First-principles data

ordered Si₀.₅Ge₀.₅ [Cm, #8], neutral Ge vacancy defect (site 4 of 6), 36-atom supercell, Ge-rich conditions
functional: MACE-MPA-0 (machine-learned potential)
defect formation enthalpy ΔHf: 2.28 eV